formula & space group & method & remark & energy of mixing ΔE$_{mix}$ (reference states: V$_{2}$O$_{3}$ and Ti$_{2}$O$_{3}$, both in space group R-3c) [meV atom⁻¹] \\
\hline
TiVO3 & R3c & DFT (LDA) & not the ground state; doubtful: it includes the strain energy of another functional's geometry & 27.29 \\